HSEsol predicts that monoclinic Mg2Ge2BiSb3 [#5] has a theoretical band gap of 0.55 eV.
DFT-PBEsol predicts that tetragonal MgPt4PdSb [#123] (ε_biax = +1.5% in the (001) plane, all other strains zero) has a theoretical band gap of 0.00 eV.